DFT results

| compound | space group | theory | remark | energy of formation [eV/atom] |
|---|---|---|---|---|
| CdAlInS4 | I-4 | TPSS | doubtful: it includes the strain energy of another functional's geometry | -0.72 |